At the r2SCAN+rVV10//rev-vdW-DF2 level, the reaction RuO(PhEt)* → RuO* + PhEt* on Ru(10-11) (PhEt: ethylbenzene) (remark: this method puts whole depositions too far uphill) shows a reaction energy relative to isolated adsorbed species, without coadsorbate interactions of -0.33 eV.
At the r2SCAN+rVV10 level, antipolar orthorhombic (Pbca) ZrO2 with Al on 6.25% of the cation sites and compensating vacancies on 1.56% of the O sites (clamped to the polar phase's (111) plane at 0% biaxial strain, in its own lowest orientation, one quasi-random Zr30Al2O63 cell) (remark: not checked against measurements) shows a smallest pseudocubic lattice constant of 5.046 Å, an intermediate pseudo-cubic cell parameter of 5.079 Å and a longest cell edge in the pseudocubic setting of 5.235 Å.